Computed values

Ca2ZnAs2 [Cmc21] by DFT-r2SCAN -> D_calc 4.14 g/cm^3, energy above the convex hull of competing phases -69 meV atom⁻¹, E_coh 3.44 eV per atom
tetragonal GaHf2TaO8 [I-42m, no. 121] by DFT-r2SCAN -> static εr 31.0
trigonal FeCo2Si6(10-13) surface [P-3m1, no. 164] by DFT-r2SCAN -> surface formation energy 1.93 J m⁻²
orthorhombic calcium hafnate [Pnma, no. 62], temperature: 300, mass of: Ca, mass: 87.6 by Boltzmann equation in PET-MAD, on a structure that the potential relaxed and DFT didn't, with Ca's mass set to 87.6 -> relative coherence contribution to the lattice thermal conductivity at 300 K (BTE, machine-learned potential, mass of one element modified) 10.54 %, four-phonon scattering fraction for heat-carrying phonons at 300 K (BTE, MLIP, one element's mass changed) 9.5 %, mean free path above which phonons carry half of the heat at 300 K (Boltzmann transport equation, machine-learned potential, altered mass for one element) 23.8 nm, phonon BTE thermal conductivity in the a direction at 300 K from an ML potential with a modified mass for one atomic species 4.48 W/mK, MLIP-based phonon thermal conductivity in the b direction at 300 K from Boltzmann transport theory with one element's mass artificially altered 5.12 W/mK, lattice thermal conductivity along the c axis at 300 K (BTE, machine-learning potential) with the atomic mass of one element changed 5.34 W/mK
cubic Ga3S4 [Fd-3m, no. 227] by DFT-r2SCAN -> net spin moment 0.00 μB per atom
orthorhombic Ca2Ru2O7 [Ima2, no. 46] by HSE06, on the structure from r²SCAN -> high-frequency dielectric constant ε∞ 7.44
orthorhombic LiAl2NbN4 [Pmn21, no. 31] by a switching path (energies and Berry phases in r²SCAN) -> intrinsic coercive field 18.8 MV/cm
ScSb3Te6 [C2/m] by HSE06+D3 -> net spin moment 0.00 μB per atom
Ra(N3)F [P4/nmm] by DFT-HSE06 -> theoretical minimum vertical gap between the valence and conduction bands 5.83 eV, theoretical band-gap energy (incl. SOC) 5.50 eV, D_calc 5.24 g/cm^3, energy above the convex hull of competing phases 80 meV atom⁻¹
rhombohedral CaScZnGaAs2O2 [R3m, no. 160] by DFT-r2SCAN -> net spin moment 0.00 μB per atom
orthorhombic LaGaN2 [P212121, no. 19] by DFT-r2SCAN -> K0 138 GPa
cubic PdIn [Pm-3m, no. 221] by r²SCAN+rVV10 -> degree of current spin polarization (negative when minority-spin dominated) 0.00 %, rms Fermi velocity 11.91 10⁵ m/s, smallest principal plasma frequency 8.07 eV, resistivity × mean free path (ρλ) 9.0 10⁻¹⁶ Ω m², ρλ along the best axis 9.0 10⁻¹⁶ Ω m², resistivity times electron mean free path along the axis where the product is largest 9.0 10⁻¹⁶ Ω m²
AgGaP2S6 [P-31c] by HSE06+D3 -> theoretical Eg 2.05 eV
Mn3ScO6 [Ibca] by r²SCAN with the gap of HSE06, with independent particles -> film k at 193 nm 1.00, n_film(193 nm) 2.42
CdFe2F6 [P42/mnm] by r²SCAN+U -> D_calc 4.73 g/cm^3, energy above the convex hull of competing phases 23 meV atom⁻¹
CuHg3O4 [P-4] by r²SCAN+U -> shear modulus of elasticity 17 GPa, Young's modulus E 46 GPa